{"formula": "α-cristobalite SiO2(101) with 4.9 single silanols per nm²", "case": "surface O atom (bonded to H and Si, and to Hf of the adsorbate; 0.1 Å above the adsorbate-free surface's top heavy atom) beside the adsorbed product of the step O-Hf(NEt2)3* + H → O-Hf(NEt2)2(NEtCHMe)* + H2 (earlier: Hf(NEt2)4 binds at O-H and loses NEt2 as HNEt2), coverage 0.61 per nm²", "xc": "r²SCAN ΔSCF on r²SCAN+rVV10 geometries", "remark": "its lab check passed, but had no case like this; the product may have lower forms", "core-level O 1s binding energy (from the vacuum level of the adsorbate-free surface, calibrated to one measured line) [eV]": 538.33, "core-level O 1s binding-energy shift (relative to the substrate's own line) [eV]": 0.36, "initial-state part of the O 1s shift (relative to the substrate's own line) [eV]": 0.68, "final-state (screening) part of the O 1s shift (relative to the substrate's own line) [eV]": -0.32}